{"compound": "cubic Ga12NiSc4", "space_group": "Im-3m, #229", "method": "r²SCAN", "reflectance at 450 nm [%]": 61, "reflectance at 550 nm [%]": 62, "reflectance at 633 nm [%]": 61, "reflectance at 650 nm [%]": 62}
{"compound": "orthorhombic In7Ni5Sc", "space_group": "Imm2, #44", "method": "r²SCAN", "σ_abs/V for a small spherical nanoparticle in water at λ = 400–700 nm [μm²/μm³]": 13, "σ_abs/V for a small spherical nanoparticle in water at λ = 700–1350 nm [μm²/μm³]": 6.0}
{"compound": "tetragonal GaAu3Ca2Ge4", "space_group": "P-4m2, #115", "method": "r²SCAN", "mean atomic volume [A^3/atom]": 20}
{"compound": "tetragonal AlRu5Y2Si2", "space_group": "P4/mbm, #127", "method": "r²SCAN", "EFG tensor eigenvalue V_zz for Si [×10²¹ V/m²]": -0.68, "quadrupole asymmetry parameter for silicon": 0.12}